Computed values

tetragonal Al5 Co3 Ni4 Ti2 (space group P4mm), substitutional Ir on the Co site (site 2 of 3), 16.7% Ir; DFT-r2SCAN; a-axis length 2.840 Å; lattice parameter c 21.13 Å; average distance from the dopant site to its 8 nearest neighbors 2.520 Å; volumetric strain based on volume per atom 1.649 %